DFT results

| crystal | symmetry | method | ΔH_f [eV/atom] |
|---|---|---|---|
| SrNpF6 | Fm-3m | r²SCAN | -4.04 |